DFT results

attack by H2O2, with retention of its O–O bond, that ruptures the Y–O bond of an YCl2(H2O)-OY(OH)2(H2O) cluster representing Y2O3 in aqueous medium, 3 further explicit waters, etchant at 1 mol/L, a path on which the metal first binds the new group / LC-ωPBE-D3(BJ)/SMD//B3LYP-D4 (remark: this method missed its lab check; includes the metal's uptake of water; the metal may hold too few waters; forms with a further bridge, which can be much lower, were left out) / Gibbs energy of the fourth transition state relative to the separated reactants (Y-O breaks, 25 °C) -48.7 kJ/mol / Gibbs energy of the product complex relative to the separated reactants (25 °C) -59.3 kJ/mol
(-111) face of β-ZrF4, reaction Zr* + 4 F* + 2 Sn(acac)2(g) → Zr vacancy + ZrF2(acac)2(g) + 2 SnF(acac)(g) at a top Zr atom (originally bonded to 6 F), 1.80 nm² cell / ωB97M-V//r²SCAN+rVV10 (remark: r2SCAN+rVV10 missed its lab check on which materials etch) / overall reaction energy per atom removed 1.85 eV
wurtzite GaN [No. 186], vacancy-O pair (V_Ga–O_N), charge -1, spin 1/2, about C1 symmetry, nucleus: Ga with 4 N at 1.95 to 1.96 Å, 3.49 Å from the atom with the most spin / PBEsol on HSE06 geometries (remark: the isotropic part lacks core polarization) / isotropic ⁶⁹Ga hyperfine coupling a -8.63 MHz / axial ⁶⁹Ga hyperfine coupling b (A∥ = a + 2b) 0.42 MHz
hexagonal wurtzite AlN, (0001) film at -1% biaxial strain / DFT-LDA (remark: not checked against measurements) / lattice constant a 3.057 Å / lattice constant c 4.973 Å
amorphous ZrB2 with one Zr atom replaced by Rh, mean over sites / RPBE on r²SCAN geometries (remark: not checked against measurements; a learned potential made the glass) / substitution energy (against bulk Rh and bulk Zr) 1.22 eV
gaseous Se(OH), name: hydroxoselenium / ωB97M-V//ωB97X-D3(BJ) / change in the cation's energy on relaxing from the neutral's geometry -0.13 eV / change in the anion's energy on relaxing from the neutral's geometry -0.17 eV
decomposition of adsorbed CH3C to adsorbed CH3 and adsorbed atomic carbon on Si-terminated Mo5Si3(110) / optB88-vdW//rev-vdW-DF2 (remark: not checked against measurements) / reaction energy (each species adsorbed separately) 0.86 eV
iridium (111) surface, bare before adsorption, with 15.7 × 10¹⁴ Br atoms/cm² adsorbed, 0.76 nm² cell / r²SCAN+rVV10 (remark: a rebuilt layer, which a real surface needn't reach; from a provisional projection) / mean ICOHP of the intact back bonds to Ir before the modification (surface Ir bonded to 1 Br of the added atoms) -1.53 eV / mean ICOHP of the intact back bonds to Ir after the modification (surface Ir bonded to 1 Br of the added atoms) -1.55 eV
fluorinated m-ZrO2(-111) with 18.0 F/nm², reaction Zr* + 4 F* + 4 HNMe2(g) → Zr vacancy + Zr(NMe2)4(g) + 4 HF(g) at a top Zr atom (originally bonded to already come out onto the surface, 6.4 Å from its site, and has 6 F), in a rebuilt form of the surface, 1.33 nm² cell / rev-vdW-DF2//r²SCAN+rVV10 (remark: r2SCAN+rVV10 missed its lab check on which materials etch; the surface has many rebuilt forms, and lower ones may exist; the surface is metastable, as it has a lower form) / overall reaction energy per atom removed 6.72 eV
wurtzite ZnO [No. 186], vacancy-Ga pair (V_Zn–Ga_Zn), charge +1, spin 1, about Cs symmetry, nucleus: O with 3 Zn at 1.89 to 1.91 Å, 3.49 Å from the atom with the most spin / PBEsol on HSE06 geometries / isotropic ¹⁷O hyperfine coupling a -4.00 MHz / axial ¹⁷O hyperfine coupling b (A∥ = a + 2b) -8.22 MHz / quadrupole coupling eQVzz/h of ¹⁷O 1.75 MHz / net spin on the atom (in its Voronoi cell) 0.119 electrons
amorphous Si3N4, surface groups: 4.3 NH2/nm² + 4.3 NH/nm², reaction [CHO2]* + HfCl4 → Cl* + [CHO2]HfCl3 at a full inhibitor layer of HCOOH (bound by HCOOH + NH2* → CHO2* + NH3; 4.3 per nm²), 1.16 nm² cell, gas at 10 Pa / transition-state theory on rev-vdW-DF2//r²SCAN+rVV10 (remark: not checked against measurements; its edge-sharing tetrahedra may be unusually reactive; one patch of a glass that a learned potential made; the slab has a lower form; with estimated vibrations) / log10 of the net rate per site in s⁻¹, ignoring competing reactions (150 °C) -12.8 / log10 of the net rate per site in s⁻¹, ignoring competing reactions (250 °C) -8.3 / log10 of the net rate per site in s⁻¹, ignoring competing reactions (350 °C) -6.8
hydroxylated (101) surface of α-cristobalite SiO2, 4.9 OH nm⁻², all single silanols, reaction O-AlMe2* + O → O-AlMe(CH2)* + OH (hydrogen abstraction by a radical; following O-H* + AlMe3 → O-AlMe2* + CH4; the grafted Al is bonded to one O and one OH of the surface), 1.63 nm² cell / rev-vdW-DF2//r²SCAN+rVV10 (remark: not checked against measurements; its electronic state is in doubt) / reverse barrier (from the adsorbed products) 0.26 eV / overall barrier (largest rise from any state to a later one, desorption included) 0.65 eV